Computed values

Q³ α-cristobalite SiO$_{2}$(101) surface (4.9 SiOH nm⁻²), band of the bend of OH bonded to Hf and Sn (mixed with the Sn-O stretch of OH bonded to Hf and Sn; the lower in wavenumber of 2 such; one mode per cell) at the reacting site after the step Sn-O-H* + HfCl4 → Sn-O-HfCl3* + HCl (earlier: SnCl4 binds at O-H and loses Cl as HCl, then H2O replaces the grafted group's Cl with OH, releasing HCl (three times)), 1.6 nm² cell by PBEsol (remark: not checked against measurements; the product may have lower forms; less sure, as it couples to atoms that were held; rough, from few k-points) => infrared intensity (per cell, summed over both in-plane directions) 23 km/mol
a-InGaZnO (In:Ga:Zn = 10:1:1), O atom (of a hydroxyl; neighbours In at 2.17 Å (which has 6 O), In at 2.27 Å (5 O), Zn at 2.34 Å (5 O); H at 0.986 Å; 0.99 Å from the defect) at interstitial H (charge -1; as a hydroxyl; nearest metals Ga at 2.4 Å, In at 2.6 Å, In at 2.7 Å, In at 2.7 Å and In at 3.2 Å) by LAK ΔSCF on r2SCAN geometries (remark: a learned potential made the glass; metals trap two of the electrons, and in HSE06 such forms are almost never as stable as charge +1; includes a lasting rearrangement of the glass; without the cell's charged background, about 0.2 eV higher per unit of positive charge) => core-level O 1s binding-energy shift (relative to its element's mean in the defect-free film) 1.15 eV
zinc-blende GaAs (space group F-43m), Sn on Ga's site next to interstitial H, charge +1, spin 1/2, about C3v symmetry, nucleus: Ga with 4 As at 2.45 to 2.47 Å, 6.91 Å from the atom with the most spin, mean of 3 alike by PBEsol on HSE06 geometries (remark: this charge is never the stable one; the isotropic part lacks core polarization) => isotropic ⁶⁹Ga hyperfine coupling a 12.9 MHz, axial ⁶⁹Ga hyperfine coupling b (A∥ = a + 2b) 0.61 MHz
amorphous Al2O3 on amorphous InGaZnO4, O atom (bonded to 1 H at 0.96 Å, 1 Zn at 2.01 Å and 2 In at 2.21 to 2.46 Å; bonded to the added H; 2.0 Å into the amorphous InGaZnO4 from the interface) at an O vacancy with added H (charge +3; 1.6 Å into the amorphous InGaZnO4 from the interface) in a stack by HSE06 ΔSCF (remark: atoms' shifts narrowly missed their lab check; one small model of the interface; includes a wider rearrangement of the stack; an unsure alignment; atoms move off their sites; the passivant doesn't stay bonded at the defect) => core-level O 1s binding-energy shift (relative to the same atom without the defect) 3.36 eV
bare Ir(111), band of the Mo-Cl stretch of Cl bonded to Mo (one mode per cell) at the reacting site after the step MoO2Cl2 → MoO2Cl* + Cl*, 1.0 nm² cell by r2SCAN+rVV10 (remark: such values missed their lab check in r2SCAN+rVV10; the product may have lower forms) => harmonic wavenumber 422 cm-1
trimolybdenum silicide (space group Pm$\bar{3}$n), S hopping between interstitial positions, at the highest saddle for diffusion in three dimensions, S next to 3 Mo and 2 Si by r2SCAN (remark: rough, from a coarse k-mesh) => relaxation volume 19.1 Å³
the reaction SiF2I* → SiF2* + I* on Si-terminated Mo5Si3(110) by harmonic transition-state theory on optB88-vdW//rev-vdW-DF2 (remark: the same calculation in rev-vdW-DF2 missed its lab check on barriers) => log10 of the forward rate constant in s⁻¹ (200 °C) 10.1, log10 of the forward rate constant in s⁻¹ (300 °C) 10.5, log10 of the forward rate constant in s⁻¹ (400 °C) 10.8, log10 of the backward rate constant in s⁻¹ (300 °C, per site at unit coverages) 1.4
A-type lanthanum oxide, Pt hopping between interstitial positions, path: the lowest for long-range travel within one plane, charge 0 by PBEsol (remark: not checked against measurements) => migration barrier 0.88 eV